Simulation summary

According to r2SCAN, AgSbTe (No. 12) has a calculated density of 6.69 g/cm³, an energy relative to competing phases of 46 meV/atom, a cohesive energy per atom of 2.60 eV atom⁻¹ and a density of states at the Fermi energy of 0.20 per eV per atom.
At the r2SCAN level, LiRhSn4 (No. 140) shows a calculated density of 7.73 g/cm³, an energy relative to competing phases of -9 meV/atom, a cohesive energy per atom of 3.67 eV atom⁻¹ and a density of states at the Fermi energy of 0.20 per eV per atom.
According to r²SCAN+rVV10, La4YTe7 (No. 8) has a calculated density of 6.01 g/cm³, an energy relative to competing phases of 31 meV/atom, a cohesive energy per atom of 5.04 eV atom⁻¹ and a density of states at the Fermi energy of 0.17 per eV per atom.
According to r2SCAN, Y2Pt7Al12 (No. 174) has a calculated density of 8.84 g/cm³, an energy relative to competing phases of 22 meV/atom, a cohesive energy per atom of 5.41 eV atom⁻¹ and a density of states at the Fermi energy of 0.19 per eV per atom.
According to r²SCAN+U, Ni8CrRh15O32 (Cm) has a calculated density of 6.97 g/cm³ and an energy relative to competing phases of 47 meV/atom.
At the r²SCAN+rVV10 level, CdZnSn2As4 (No. 82) shows a calculated density of 5.61 g/cm³, an energy relative to competing phases of 6 meV/atom and a cohesive energy per atom of 2.98 eV atom⁻¹.
According to PBEsol, Zr6N5 (No. 12) has a calculated density of 7.22 g/cm³, an energy relative to competing phases of -4 meV/atom and a density of states at the Fermi energy of 0.38 per eV per atom.
At the r2SCAN level, tetraarsenic tetraselenide (No. 14) shows a calculated density of 4.36 g/cm³, an energy relative to competing phases of -3 meV/atom and a cohesive energy per atom of 2.82 eV atom⁻¹. Experiment gives it a density of 4.811 g/cm³ (monoclinic).
According to r2SCAN, Na8Li16In48N (C2/m) (no spin) has a calculated density of 5.54 g/cm³, a cohesive energy per atom of 2.35 eV atom⁻¹ and a density of states at the Fermi energy of 0.29 per eV per atom.
According to r²SCANh, Sr16TiGe15O48 (No. 225) (no spin) has a calculated density of 6.27 g/cm³.
According to rev-vdW-DF2, InSeS (No. 14) has a calculated density of 4.80 g/cm³ and an energy relative to competing phases of 86 meV/atom.
At the r²SCAN+rVV10 level, MgHfCl6 (No. 163) shows a calculated density of 3.43 g/cm³, an energy relative to competing phases of -17 meV/atom and a cohesive energy per atom of 4.26 eV atom⁻¹.
According to r2SCAN, Ga7Sb(BF4)8 (I-42m) has a calculated density of 2.84 g/cm³, an energy relative to competing phases of 111 meV/atom and a cohesive energy per atom of 4.59 eV atom⁻¹.
According to r2SCAN, Zr3Tc2Ag (No. 123) has a calculated density of 8.57 g/cm³, an energy relative to competing phases of -39 meV/atom, a cohesive energy per atom of 5.76 eV atom⁻¹ and a density of states at the Fermi energy of 0.59 per eV per atom.
At the r2SCAN level, Sr12Ga14O33 (No. 82) shows a calculated density of 4.23 g/cm³, an energy relative to competing phases of 37 meV/atom and a cohesive energy per atom of 5.16 eV atom⁻¹.
At the r2SCAN level, DyOsB2 (No. 62) shows a calculated density of 12.56 g/cm³, an energy relative to competing phases of -6 meV/atom and a density of states at the Fermi energy of 0.37 per eV per atom.